DFT results

Formula  Symmetry  Functional  Result  lab value
BaEu2HfO6  C2/m  r2SCAN meta-GGA  energy of formation -3.20 eV/atom  -
P4S16  P-1  r2SCAN+D3  density 2.04 g/cm³  -
AlF6Fe  Fm-3m  r2SCAN+U  density 3.15 g/cm³  -
B2Ba12Cr10O31  C2  r2SCAN+U  largest atomic moment 2.34 μB; magnetisation 0.00 T; lead of parallel spins over the best other order -67 meV per magnetic atom  -
Br6MnTl4  Im-3m  r2SCAN+U+rVV10  calculated least direct gap 2.82 eV  -
AgCuBr4  P42/m  r2SCAN+rVV10  net moment 0.00 μB/atom  -
Ba2HfS4  I4/mmm  r2SCAN+D3  volume 27.2 Å³/atom  -
CaF8HfNa2  I-4  r2SCAN meta-GGA  energy of formation -3.79 eV/atom  -
CLi3MnN3  P4/nmm  r2SCAN+rVV10  volume 10.8 Å³/atom  -
CaLiP  Pnma  LAK  density 2.27 g/cm³; energy above competing phases -67 meV/atom  -
BMnV  Cmcm  DFT (PBE)  volume 9.7 Å³/atom  -
KSbS2  R-3m  r2SCAN+rVV10  density 3.64 g/cm³; cohesive energy 3.27 eV/atom  KSbS2 (C2/c): density = 3.19 g/cm³ (direct density measurement)